Calculated properties

Fe5Pd7 (space group C2/m, #12)
functional: DFT (PBEsol)
net magnetic moment: 1.40 μB/atom

CeOBiS2 (space group P4/nmm, #129)
functional: DFT (PBEsol)
net magnetic moment: 0.14 μB/atom

NaTl2CrCl6 (space group P-3m1), (10-10) surface, 6.0 Å film
functional: DFT (PBEsol)
net magnetic moment: 0.30 μB/atom

Ag3Co3Al2 (space group Pm, #6)
functional: DFT (PBEsol)
net magnetic moment: 0.45 μB/atom

CoPtNi2 (space group I4/mmm)
functional: r2SCAN meta-GGA
net magnetic moment: 0.96 μB/atom

BaVO3 (space group R-3m, #166)
functional: r2SCAN meta-GGA
net magnetic moment: 0.20 μB/atom

TiP (space group I41md, #109)
functional: vdW-DF-C09
net magnetic moment: 0.16 μB/atom

CoCu (space group R-3m, #166)
functional: DFT-LDA
net magnetic moment: 0.81 μB/atom

AgSnMnTe3 (010) surface (space group P21/m, #11), 8.1 Å film
functional: HSE06 hybrid DFT
net magnetic moment: 0.67 μB/atom

GdY3Sc4O12 (space group Pm)
functional: PBEsol+SOC
net magnetic moment: 0.35 μB/atom

Zr3TiVN5 (010) surface (space group Imm2, #44), 8.9 Å film
functional: HSE06 hybrid DFT
remark: not the ground state
net magnetic moment: 0.29 μB/atom

Rb2CoF4 (001) surface (space group I4/mmm, #139), 20.5 Å film
functional: BLYP
net magnetic moment: 0.43 μB/atom

CsVI3 (space group P63/mmc), (10-10) surface, 13.8 Å film
functional: r2SCAN+D3(BJ)-ATM
remark: not the ground state
net magnetic moment: 0.60 μB/atom

LaVN2 (10-10) surface (space group P3121, #152), 6.4 Å film
functional: DFT (PBEsol)
net magnetic moment: 0.19 μB/atom

Sc5Co4Ga (110) surface (space group P4/mmm, #123), 4.4 Å film
functional: r2SCAN meta-GGA
net magnetic moment: 0.16 μB/atom

CeP2 (space group P21/c, #14)
functional: PBEsol+SOC
net magnetic moment: 0.09 μB/atom